When V_Ga near the interface of pseudomorphic In0.5Ga0.5As on InP(001) (5.2 Å into the In0.5Ga0.5As from interface 1, at a site bonded to 4 As) is calculated with DFT-HSE06 (remark: one site in one model; a broken-symmetry spin state), the total spin magnetisation in charge state -1 is 0.00 Bohr magnetons, the closest As–As distance across the vacancy at charge -1 is 3.48 angstrom and the largest atomic Hirshfeld spin population, on As, charge state -1 is 0.46 Bohr magnetons.